Calculated properties

## amorphous In-Ga-Zn oxide (In:Ga:Zn = 5:1:6), O atom (bonded to 3 In and 1 Zn; 3.58 Å from the defect) at interstitial H (charge +1; as a hydroxyl; nearest metals In at 2.4 Å, Zn at 2.5 Å, In at 2.6 Å, In at 2.7 Å and In at 3.0 Å)
r²SCAN results
remark: such values missed their lab check; a learned potential made the glass
electric quadrupole coupling constant C_Q of the O-17 nucleus: 2.58 MHz
quadrupole asymmetry parameter η: 0.84

## amorphous In-Ga-O with In:Ga = 1:2, O atom (bonded to 2 In and 1 Ga; 3.18 Å from the defect) at an O vacancy holding one H (charge +1; as H on metal; the missing O was bonded to 1 In and 2 Ga; nearest metals Ga at 1.7 Å, In at 2.2 Å, Ga at 2.4 Å, In at 3.2 Å and Ga at 3.6 Å)
LAK on r2SCAN geometries results
remark: such values missed their lab check; a learned potential made the glass
electric quadrupole coupling constant C_Q of the O-17 nucleus: 4.86 MHz